DFT results

According to PBEsol, Y2NiGe [P2_1/m] has a DOS within ~0.2 eV of E_F of 0.521 states/eV per atom, a modulus of rigidity (Hill average) of 42.08 GPa, an isotropic Young's modulus in the Voigt–Reuss–Hill (VRH) scheme of 108.4 GPa, a Poisson's ratio from the Hill-averaged bulk and shear moduli of 0.288, a longitudinal sound velocity v_l (polycrystalline) of 4.809 km/s and a polycrystalline transverse sound velocity of 2.626 km/s.
At the TM level, HfTaS3Se [Pm] shows a DOS within ~0.2 eV of E_F of 0.351 states/eV per atom.